First-principles data

Ti3VMoN5 (R3m) / HSEsol / theoretical E_gap: 0.00 eV
InGaSb2 (P3m1) / HSE / theoretical E_gap: 0.00 eV; vs measured: Ga0.5In0.5Sb (alloy, F-43m): band gap 0.34 eV